Calculated properties

With GGA-PBEsol, we obtain for TiIrGe (space group P-6m2) a D(E) averaged from about 0.2 eV below to about 0.2 eV above EF of 0.651 states/eV per atom, a mean Fermi velocity ⟨vF⟩ of 4.318 10⁵ m/s, a VRH shear modulus G of 84.31 GPa, a Hill-averaged Young's modulus of 223.4 GPa, a C11 of 389.9 GPa and a C12 of 236.7 GPa.
With mBEEF, we obtain for TaRuN2 (space group Pmma) a D(E) averaged from about 0.2 eV below to about 0.2 eV above EF of 0.469 states/eV per atom.